* hexagonal SrPdCd (P-6m2): WC N(E) within ~0.2 eV of EF 0.452 states/eV per atom
* ω-Ti: PET-MAD-S 1.6 (machine-learned potential) (remark: without LO-TO splitting) highest Γ-point phonon frequency 219 cm^-1